Simulation summary

Compound & Case & Method & Remark & Log10 of the equilibrium fractional coverage by the intact molecule, ignoring reactions (250 °C) \\
\hline
pristine Mo(110) & bis(ethylbenzene)molybdenum adsorbed on a full inhibitor layer of acetic acid (bound by AcOH → C2H3O* + O* + ½ H2; 3.9 per nm²), 1.54 nm² cell, gas at 10 Pa & transition-state theory on r2SCAN+rVV10 & not checked against measurements; with estimated vibrations & -3.1 \\
amorphous SiO$_{2}$ with 4.1 OH/nm² & bis(ethylcyclopentadienyl)ruthenium adsorbed on a full inhibitor layer of bis(dimethylamino)dimethylsilane (bound by SiMe2(NMe2)2 + H* → SiC4H12N* + C2H7N; 2.1 per nm²), less one molecule per cell,, 1.45 nm² cell, gas at 10 Pa & transition-state theory on r2SCAN+rVV10 & not checked against measurements; one patch of a glass that a learned potential made; the reference layer relaxed to a lower form; the slab has a lower form; with estimated vibrations & -5.8 \\
amorphous HfO$_{2}$ with 6.7 OH/nm² & 1-hexyne adsorbed, 1.19 nm² cell, gas at 10 Pa & transition-state theory on rev-vdW-DF2//r2SCAN+rVV10 & not checked against measurements; one patch of a glass that a learned potential made & -5.4 \\
pristine W(110) & dichlorobis(cyclopentadienyl)hafnium adsorbed on a full inhibitor layer of acetic acid (bound by AcOH → C2H3O2* + ½ H2; 7.4 per nm²), less one molecule per cell,, 1.48 nm² cell, gas at 10 Pa & transition-state theory on optB88-vdW//r2SCAN+rVV10 & not checked against measurements; with estimated vibrations & -9.3 \\